formula & system & theory & remark & result \\
\hline
gaseous Si(SiH3)3 & name: tris(silyl)silicon & ωB97M-V without VV10//ωB97X-D3(BJ) & - & molecular dipole moment 0.09 D \\
reaction Ti(cyclo[CCHCHCHCH])(Cp)* → Ti(Cp)* + cyclo[CCHCHCHCH]* on Si-terminated C54-TiSi2(111) & - & r2SCAN+rVV10//rev-vdW-DF2 & the same calculation in rev-vdW-DF2 missed its lab check & E$_a$ from the adsorbed reactant 1.11 eV \\